DFT results

[r²SCAN+rVV10] otherwise Br-passivated Si(001)-2×1 surface, reaction SiH2Cl2(g) → SiHCl2* + H* (dissociative adsorption) at the two atoms of one dimer (bare Si and bare Si), lateral cell area of 2.36 nm²: R(Si-Si) in the transition-state geometry, new bond = 2.88 Å, TS distance between the H and Si atoms that become bonded = 1.62 Å, TS bond length of the Si–H bond that is cleaved = 1.68 Å, lower bound on the magnitude of the imaginary frequency at the transition state = 97 cm^-1